According to optB88-vdW//rev-vdW-DF2, Si2H6* dissociation into SiH3SiH2* and H* on Si-terminated TaSi2(10-12) with 9.2 preadsorbed Cl atoms per nm² (slab area 1.53 × 10⁻¹⁴ cm² per cell) (remark: the same calculation in rev-vdW-DF2 missed its lab check on clean surfaces' barriers; the surface itself rearranges; the layer rearranges into a higher form than its reference, and a lower one may exist; the layer has a lower arrangement that the search missed; counts from the reactant's rearranged layer; the top may be too high, as its layer is in a higher form than the reactant's; may include a further rebuilding of the surface; the layer is metastable; no saddle was found on the path) has a height of the proposed path's energy maximum above the individually adsorbed products of 1.03 eV.